Computed values

According to r²SCAN+D4, AuBiS2 (space group R-3m) (remark: without LO-TO splitting) has a highest optical phonon frequency at Γ of 396 1/cm.